With r2SCAN with HSE06 band edges, we obtain for Si vacancy in Ca3Al3NbSi2O14 (P321) (remark: further charges may be stable) an ε(0/−) − Ev of 2.67 eV, an Ec − ε(0/−) of 2.92 eV, an ε(−/2−) − Ev of 2.91 eV, an Ec − ε(−/2−) of 2.68 eV, an ε(2−/3−) − Ev of 3.96 eV and an Ec − ε(2−/3−) of 1.63 eV.

Calculations on the (021) surface of Mn2Nb2O7 (C2/m) (ending in O over O, from the bulk band edges) with r2SCAN+U yield a valence band maximum below the vacuum level of 7.08 eV.

Calculations on the Si_Al defect in triclinic K3AlP2 (P-1) (Wyckoff site 2i, x = 0.34, y = 0.61, z = 0.99) with HSE06 (remark: further charges may be stable) yield an ε(+/0) − Ev of 1.32 eV and an Ec − ε(+/0) of 0.08 eV.

With r2SCAN+rVV10 with HSE06 band edges, we obtain for the S_i defect in alpha-stannous sulfide (optimal growth conditions for forming the defect) (remark: further charges may be stable) an energy of defect formation with the Fermi level at the gap centre of 2.20 eV.

Calculations on the Al_Te defect in chalcopyrite silver aluminum ditelluride (optimal growth conditions for forming the defect) with r2SCAN+rVV10 with HSE06 band edges yield an energy of defect formation with the Fermi level at the gap centre of 3.04 eV.

With r2SCAN with HSE06 band edges, we obtain for interstitial Cu in PdSe (P42/mbc) (in the growth that favours it most) an energy of formation for net charge +1 with the electron chemical potential at the VBM of -0.42 eV and an energy of formation for net charge 0 with the electron chemical potential at the VBM of 0.48 eV.

Calculations on a (11-20)-oriented surface of rhombohedral Ca4PdO6 (R-3c) (top layer Ca2O2, then Ca) with r²SCAN yield a γ_surf of 1.00 J m⁻².

With r²SCAN, we obtain for a (1 0 0)-oriented surface of tetragonal MgHfN2 (I41/amd) (top layer MgHfN2, then MgHfN2) a tensile surface stress τ averaged over in-plane directions of 3.3 N/m.

With r2SCAN with HSE06 band edges, we obtain for the Va_C defect in orthorhombic calcium ethanedioate (Pmna) (4h site at (0, 0.43, 0.93)) a spectral width of the emission at T = 300 K (e⁻ capture, initial q = +1) of 0.98 eV.

Calculations on C on As's site in B2AsP (P-4m2) with HSE06 yield an ε(0/−) − Ev of 0.06 eV and an Ec − ε(0/−) of 1.75 eV.

With r2SCAN+rVV10 with HSE06 band edges, we obtain for the Va_Ba defect in hexagonal Ba3Sr3Sb2N2 (P63/mmc) (optimal growth conditions for forming the defect) an energy of formation for net charge +1 with the electron chemical potential at the VBM of 1.87 eV and an energy of formation for net charge -2 with the electron chemical potential at the VBM of 2.65 eV.

With r2SCAN+rVV10, we obtain for a random solid solution of MgTe0.489Se0.511 (F-43m) a mean separation between nearest-neighbor magnesium and tellurium atoms of 2.77 Å and a mean separation between nearest-neighbor magnesium and selenium atoms of 2.59 Å.

Calculations on As on Se's site in SiSe2 (I-42d) with r2SCAN+rVV10 with HSE06 band edges yield a no-phonon line energy for electron trapping by the defect in charge state 0 of 1.74 eV, a Franck–Condon shift for electron capture at charge 0 of 0.33 eV, a mean energy of the phonons coupled to electron capture by a center of charge 0 of 42 meV, a Huang–Rhys factor (lower bound) for electron capture in the 0 charge state of 7.9, a classical NMP barrier (e⁻ capture, initial charge state 0) of 1.48 eV and a PL peak position for radiative electron capture by the 0 charge state of 1.41 eV.

With r²SCAN, we obtain for the (10-10) surface of HoMgIn (P-62m) (ending in Mg over In) a vacuum work function of 3.95 eV.

Calculations on interstitial H in Li2GeO3 (Cmc21) (in the growth that favours it most) with r2SCAN with HSE06 band edges yield an energy of defect formation with the Fermi level at the gap centre of 0.71 eV.

Calculations on a (1 0 -1)-oriented surface of monoclinic ZrSe2S (P21/m) (top layer S, then 2 Se) with r2SCAN+rVV10 yield a position of filled surface states above the valence band edge of 0.20 eV and a tensile surface stress τ averaged over in-plane directions of 0.0 N/m.